DFT-r2SCAN run on trigonal GaAl3AsSb3 [P3m1, no. 156] (remark: without LO-TO splitting) finished: highest-frequency Γ mode without LO–TO splitting = 355 cm⁻¹
DFT-PBEsol run on trigonal PdNiAgIn2 [P3m1, no. 156] finished: ΔEf = -0.22 eV atom⁻¹